First-principles data

At the rev-vdW-DF2 level, HfTa2Al4 (space group I4/mmm) shows a calculated band gap of 0.00 eV.
According to GGA-PBEsol, Zr4GaO2S (space group P-6m2) has a volume of 14.9 Å³ per atom.
According to GGA-PBEsol, GaGeO3 (space group P-31m) (under uniaxial strain of -2.4% in the [11-20] direction) has a lowest optical phonon at the zone centre (negative if imaginary) of 136.9 cm⁻¹, a mean electronic relative permittivity of 4.080 and a long-wavelength refractive index (mean over directions) of 2.020.
At the PET-OMAD-S (machine-learned potential) level, MgLa2GeO6 (space group R-3) (+2% uniaxial strain along [11-20]) shows an energy relative to the unstrained cell of 1.731 meV/atom and a uniaxial stress, positive in tension of 2.743 GPa.
At the r2SCAN+SOC level, InTiF5 (space group Imm2) shows a calculated band gap of 1.56 eV.
According to r2SCAN meta-GGA, BaSrCa2S4 (space group Cmmm) has a mean distance from Ca to its 6 nearest neighbours of 3.001 Å.
At the r2SCAN meta-GGA level, NbCuAl (space group P4/nmm) shows a resistivity times mean free path, ρλ (along c) of 24.31 10⁻¹⁶ Ω m².
At the r2SCAN meta-GGA level, Ru2PtCuAl2 (space group C2) shows a phonon-limited resistivity at 300 K of 28.7 μΩ cm.
At the r2SCAN meta-GGA level, TiSi3C4 (space group P-4m2) (under an applied pressure of 4 GPa) (remark: without LO-TO splitting) shows a highest zone-center phonon of 890 cm⁻¹.
At the r2SCAN meta-GGA level, Ti2RhPtPb2 (space group P-6m2) shows a bulk modulus of 145 GPa.
According to GGA-PBEsol, BaSr5Si2O10 (space group Fmm2) has a static dielectric constant of 32.3.
According to GGA-PBEsol, B3N2P (space group I-4m2) (under uniaxial strain of +3% in the [100] direction) (remark: without LO-TO splitting) has a highest zone-center phonon of 1015 cm⁻¹.
According to PET-OMAD-S (machine-learned potential), CsKCd2As2 (space group P4mm) has a bulk modulus of 21 GPa.
At the PET-OMat-S (machine-learned potential) level, Ru2AgCu5 (space group P4/mmm) (remark: without LO-TO splitting) shows a highest zone-center phonon of 241 cm⁻¹.
According to HSE06 hybrid DFT, Zr2NbMo3 (space group R-3m) has a calculated band gap of 0.00 eV.
At the HSE06 hybrid DFT level, CdSnTeO6 (space group P312) (same cell size and shape as CdGeTeO6) shows a calculated band gap of 3.93 eV.
According to r2SCAN meta-GGA, CdHgC4N4Se4 (space group I-4) has a static dielectric constant of 6.0.
At the optB86b-vdW level, Pb2SnSSe2 (space group P-3m1) (+1% (10-10) biaxial strain) shows a volume of 27.8 Å³ per atom.
At the PET-MAD-S 1.6 (machine-learned potential) level, In4AlP4Sb (space group R3m) shows a volume of 26.2 Å³ per atom.
At the HSE12 level, Mg2ScPd2 (space group C2/m) shows a density of states within about 0.2 eV of the Fermi level of 0.285 states/eV per atom.
According to DFT-LDA, CaVO2 (space group R-3m) (remark: not the ground state) has a magnetic moment of 0.43 μB per atom.
At the GGA-PBEsol level, FeIrCu2 (space group P4mm) (remark: not the ground state) shows a longitudinal speed of sound in a polycrystal of 4.951 km/s, a transverse speed of sound in a polycrystal of 2.903 km/s and an elastic Debye temperature of 420.2 K.
At the GGA-PBEsol level, Ir2PdGa3 (space group P4/mmm) (+3% shear strain between [100] and [001]) (remark: without LO-TO splitting) shows a highest zone-center phonon of 248 cm⁻¹.
According to vdW-DF3-opt1, In2BiP (space group P-4m2) (remark: doubtful: it includes the strain energy of another functional's geometry) has an energy of mixing from InP and InBi in the F-43m structure of 75.60 meV/atom.
According to MACE-MPA-0 (machine-learned potential), MnTaGaC (space group P-3m1) has a shear modulus (Hill average) of 97.01 GPa, a Young's modulus (Hill average) of 244.4 GPa, an elastic constant C11 of 319.6 GPa, an elastic constant C12 of 120.2 GPa, an elastic constant C13 of 108.6 GPa and an elastic constant C33 of 231.4 GPa.
At the PET-OMat-S (machine-learned potential) level, MgPb2ZnSe4 (space group P-42m) (remark: doubtful: the cell is unstable against strain in DFT) shows an elastic constant C11 of 41.21 GPa, an elastic constant C12 of 30.85 GPa, an elastic constant C13 of 35.97 GPa, an elastic constant C33 of 53.72 GPa and an elastic constant C44 of -13.95 GPa.
According to HSE06 hybrid DFT, K4SiGeP4 (space group I222) has a formation energy of -0.49 eV per atom.
According to HLE17, Ag5BrI4 (space group I4/mmm) (-1% biaxial strain in the (110) plane) has a calculated smallest direct gap of 3.140 eV.
According to HISS, Y2C3N6 (space group C2/m) (remark: doubtful) has a hole mass (harmonic mean over directions) of 1.589 m_e.
According to GGA-PBEsol, Cs4OBrI (space group I4mm) has a calculated smallest direct gap of 0.802 eV.
At the r2SCAN meta-GGA level, ordered Hf0.75Ti0.25S2 (space group R-3m) (remark: doubtful: the cell and its end members may not have kept one structure) shows an energy of mixing from TiS2 and HfS2 in the Fd-3m structure of 8.001 meV/atom.
At the OFR2 level, CdSnAsSb (space group R3m) (+4.5% axial strain along [0001] at fixed cross-section) shows a calculated band gap of 0.00 eV.